First-principles data

## CaPdSeO6 [P312], (11-20) surface, 5.0 Å film
r2SCAN results
electron affinity: 5.96 eV

## Mg2ZnN2 [C2/m], (1 0 0) surface plane, slab thickness = 13.9 Å
r²SCAN+D3(BJ)-ATM results
electron affinity: 3.40 eV

## YFBr2, I substituting for Br in a sheet, 1 in 18
GAM results
electron affinity: 3.61 eV

## Cs2PaF7 [C2/c], (001) surface, 3.5 Å film
r2SCAN results
electron affinity: 3.07 eV

## NaAuSe2 [P2_1/c], (1 0 0) surface plane, slab thickness = 13.6 Å
vdW-DF-cx results
electron affinity: 4.38 eV

## MgHgS2 [Cm], (0 1 0) surface plane, slab thickness = 9.4 Å
HSE06 results
remark: doubtful: the cell's symmetry or starting geometry may have kept it from a lower structure
electron affinity: 3.99 eV

## CaIrO4 [P2_1/c], (0 1 0) surface plane, slab thickness = 5.1 Å
r²SCAN+D3(BJ)-ATM results
electron affinity: 5.28 eV

## Mg2TaN3, slab cut parallel to the (100) plane, thickness ≈ 10 Å, indexed as {11-20} in the underlying hexagonal cell, Cd substituted for the outermost Mg
HISS results
electron affinity: 2.67 eV

## Sb6S4Se2Te3 [Cm], nanosheet, 2-layer
rVV10 results
remark: doubtful
electron affinity: 4.66 eV

## La2SeF2Cl2 [R-3m], sheet, 2 layers
r²SCAN+rVV10 results
electron affinity: 3.92 eV

## InGaS2 [P6_3mc], nanosheet, 2-layer
PBEsol+D3(BJ) results
remark: doubtful
electron affinity: 4.98 eV

## TeSe2 [C2/m], nanosheet, 1-layer
HSE06+D3 results
electron affinity: 3.65 eV

## Mg2MnI6, nanosheet
optPBE-vdW results
electron affinity: 4.31 eV

## Hg3Se2Te [Cc], (010) surface, 13.3 Å film
LDA results
electron affinity: 5.07 eV

## CsRbAuCl [R3m], (11-20) surface plane, slab thickness = 14.4 Å
vdW-DF-cx results
electron affinity: 1.44 eV

## Ti2N2O [Cmc2_1], (0 1 0) surface plane, slab thickness = 6.0 Å
HSE06 results
electron affinity: 2.21 eV

## InGaAl3Sb5 [R3m], (11-20) surface, 4.4 Å film
PBEsol results
electron affinity: 3.74 eV

## CsRbPtC2 [P3m1], (11-20) surface plane, slab thickness = 11.0 Å
HLE17 results
electron affinity: 1.35 eV

## BaBi2O4 [R-3m], nanosheet, 2-layer
r²SCAN+rVV10 results
electron affinity: 2.04 eV

## Ag2GeSTe2 [Cmc21], (100) surface, 13.0 Å film
r2SCAN results
electron affinity: 4.46 eV

## LaAgOSe [P4/nmm], (101) surface, 11.2 Å film
HISS+SOC results
electron affinity: 1.40 eV

## Cd5S2Te3 [Imm2], (100) surface, 6.6 Å film
PBEsol results
electron affinity: 3.90 eV

## Na2LiRhH6 [Fm-3m], (1 1 0) surface plane, slab thickness = 10.2 Å
WC results
electron affinity: 2.67 eV

## CaPtH4 [Immm], (110) surface, 12.0 Å film
r²SCAN+rVV10+SOC results
electron affinity: 3.76 eV

## ZrSe2Cl2, sheet
HISS results
electron affinity: 4.05 eV

## Bi2O2ClBr [P4mm], sheet, 2 layers
r²SCAN+rVV10 results
remark: doubtful
electron affinity: 4.71 eV

## CdO [P6_3/m], (0001) surface plane, slab thickness = 7.4 Å
PBEsol results
electron affinity: 4.86 eV

## Ge2Si [P2/m], (0 0 1) surface plane, slab thickness 9.7 Å, H-passivated
PBEsol results
electron affinity: 3.75 eV

## Rb2CdF2Cl2, slab cut parallel to the (100) plane, about 9 Å thick, orientation given in the ordered crystal's axes, with copper in place of the outermost cadmium
HSE06 results
electron affinity: 3.98 eV

## SrGeSe3 [C2/m], (0 0 1) surface plane, slab thickness = 14.1 Å
r2SCAN results
electron affinity: 3.42 eV

## InSiTe3, neutral V_Te defect in a sheet, periodic cell with 30 atoms
HSEsol results
remark: doubtful
electron affinity: 4.25 eV

## MgGeO3 [P21/m], sheet, 2 layers
PBEsol+D3(BJ) results
electron affinity: 4.31 eV